crystal & symmetry & method & result \\
\hline
Fe$_{2}$Ni$_{5}$Pd & I4/mmm, no. 139 & EAM (force field) & B$_{0}$ 149 GPa \\
Ag$_{2}$AlGaSSe$_{3}$ & P1, no. 1 & mBJ & effective mass of electrons 0.22 m_e \\